{"formula": "monoclinic Li₆O₂(O₂)", "sg": "No. 10", "xc": "r2SCAN", "computed VBM–CBM gap [eV]": 3.19}